Calculated properties

W$_2$N (ditungsten nitride) [P6$_3$/mmc] by r2SCAN → Fermi-level DOS projected onto W 5d orbitals (per eV per W atom) 0.74, Fermi-level DOS projected onto N 2p orbitals (per eV per N atom) 0.066
ScRh$_2$P$_2$ [I4/mmm] by r2SCAN → ε″ (interband, 0.5 eV) 34, ε″ (interband, 0.75 eV) 30, ε″ (interband, 1 eV) 27, ε″ (interband, 1.25 eV) 32, ε″ (interband, 1.5 eV) 24, ε″ (interband, 2 eV) 17
TaS2 [Fmm2] by HSE06 → computed band gap 0.00 eV
TlAsTeO6 [P312] by r2SCAN → m$_e$* (DOS) 0.39 m₀, CB effective density of states at room temperature 6.2e+18 cm⁻³, splitting between the lowest and second-lowest conduction bands 2.43 eV, hole effective mass 0.84 m₀, m$_h$* (DOS) 1.5 m₀, effective density of states in the valence band at room temperature 4.5e+19 cm⁻³
TeSe$_2$ [R-3m] by r2SCAN+rVV10 → computed spin-orbit-corrected direct band-gap energy 0.55 eV
MnCoSi2 [P21] by r2SCAN → Co NQCC (absolute value) 15.1 MHz, highest nuclear quadrupole resonance frequency of cobalt 3.19 MHz
Sc2CO [C2/c] by r2SCAN → total solar absorptance of an opaque surface 66 %, visible transmittance T$_{vis}$ at a film thickness of 10 nm 46 %, hyperbolic bandwidth 0.00 eV, ⟨ε$_2$^inter⟩ (800–2500 nm) 8.7
FeNiPt2 [P4/mmm] by r2SCAN with spin–orbit coupling → magnetic anisotropy constant K 5.45 MJ/m³, MAE 0.92 meV per magnetic atom, anisotropy field B$_a$ 13 T, dimensionless magnetic hardness (κ) 2.51, theoretical (BH)_max 216 kJ/m³, spin magnetization 1.04 T
Zr$_3$N$_4$ (zirconium(IV) nitride) [R-3m] by r2SCAN → effective mass of electrons 0.82 m₀
P-copper tungsten sulfide by r2SCAN+rVV10 → electric field gradient (EFG) V$_{zz}$ at copper nuclei 1.69 ×10²¹ V/m², quadrupole asymmetry parameter for copper 0.92, Cu NQCC (absolute value) 8.96 MHz, highest nuclear quadrupole resonance frequency of copper 5.08 MHz, electric field gradient (EFG) V$_{zz}$ at tungsten nuclei 7.56 ×10²¹ V/m², quadrupole asymmetry parameter for tungsten 0.00
LaNiCu [C2/m] by r2SCAN → computed band gap 0.00 eV
Ag3IF2 [C2/m] by r2SCAN shifted to the HSE06 gap → refractive index extrapolated to infinite wavelength 2.09, high-frequency dielectric constant 4.35, RI at 589 nm 2.26, optical birefringence (λ → ∞) 0.100, birefringence value (Δn) at λ = 589 nm 0.095, lowest photon energy with direct absorption coefficient α$_{dir}$ ≥ 1 μm⁻¹ 2.24 eV